First-principles data

adsorbed PF2 on Pt(111) by rev-vdW-DF2 -> shortest adsorbate-to-substrate P–Pt bond distance 2.20 Å, d_F–P of the adsorbed species 1.58 Å